DFT results

rhombohedral Sr₂TlSbO₆ (space group R3̄, #148), Al substituting for Tl (Al(Tl)), 1 in 4
functional: PET-OMAD-S (machine-learned potential)
substitution energy: -5.70 eV